DFT results

Formula	Case	Method	S Bader charge q (ground state) [e]
Ge	complex formed by a fluorine interstitial defect and a substitutional sulfur impurity, at the measured lattice, charge -1, atom: S with 2 Ge at 2.28 Å and 1 F at 2.78 Å, part of the defect	r2SCAN	-0.80